Simulation summary

Sr3Al2MoO9 (P-3m1) / SOGGA (remark: doubtful: it includes the strain energy of another functional's geometry) / formation energy: -2.87 eV per atom
Au4GeSb3 (Pm-3m) / PET-OMat-S (machine-learned potential) / formation energy: 0.00 eV per atom
EuAu2Ge2 (I4/mmm) / HSE06 (remark: doubtful: it includes the strain energy of another functional's geometry) / formation energy: -0.49 eV per atom
BeZnTe2 (Cm) / r2SCAN / formation energy: -0.50 eV per atom
CaSc4Zn5 (P4/mmm) / PET-OMat-S (machine-learned potential) / formation energy: -0.34 eV per atom
Al2SiO5 (Cmcm) / r²SCAN+D4 (remark: doubtful: it includes the strain energy of another functional's geometry) / formation energy: -3.15 eV per atom; vs experiment: Al2SiO5 (sillimanite, Pnma): formation enthalpy -2587.8 kJ/mol (298 K, adjusted within uncertainties for consistency among polymorphs, calorimetry and phase equilibria)
SrTaF7 (P2_1/m) / r²SCAN+rVV10+SOC / formation energy: -3.86 eV per atom
Pb4SnS2Se3 (Cm) / r2SCAN / formation energy: -0.62 eV per atom
ZnSnAsSb (I212121) / r2SCAN / formation energy: -0.16 eV per atom
CaAuBiSe3 (P2_1/m) / PBEsol / formation energy: -0.75 eV per atom
YbNiAl (P-62m) / HSE06 (remark: doubtful: it includes the strain energy of another functional's geometry) / formation energy: -0.32 eV per atom
SrAs2Se3S (P1) / MACE-MPA-0 (machine-learned potential) / formation energy: -0.65 eV per atom
UAsS (P4/nmm) / SevenNet-0 (machine-learned potential) / formation energy: -1.17 eV per atom
CdZn2S3 (P31m) / r2SCAN / formation energy: -0.92 eV per atom
YNi4ZnSn2 (R-3m) / GAM (remark: doubtful: it includes the strain energy of another functional's geometry) / formation energy: -0.31 eV per atom
TaPt2Se5Te (Cm) / PBEsol (remark: doubtful: it includes the strain energy of another functional's geometry) / formation energy: -0.44 eV per atom
Sn8Bi2AsP3 (Pm) / MACE-MPA-0 (machine-learned potential) (remark: doubtful: it relaxed to a cell whose proportions differ from the given one's by over 8%) / formation energy: 0.02 eV per atom
CoTe2 (C2/m) / PBEsol / formation energy: -0.25 eV per atom; vs experiment: CoTe2 (Pnnm): formation enthalpy -19.5 kcal/mol, or -0.282 eV/atom (measured at 603-723 K, corrected to 298 K with estimated heat capacity change, emf cell)
YAlCO (P63mc) / LDA (remark: doubtful: it includes the strain energy of another functional's geometry) / formation energy: -1.85 eV per atom
BaPbMgF6 (Cmcm) / PBEsol / formation energy: -3.26 eV per atom
AgCuAl3 (I4mm) / SevenNet-0 (machine-learned potential) / formation energy: -0.11 eV per atom
Ti2Co3Ir (Pmn2_1) / LDA (remark: doubtful: it includes the strain energy of another functional's geometry) / formation energy: -0.49 eV per atom
Ti4SbN2S (P-6m2) / BLYP (remark: doubtful: it includes the strain energy of another functional's geometry) / formation energy: -1.33 eV per atom
Ta3Au2 (I4/mmm) / r2SCAN / formation energy: -0.17 eV per atom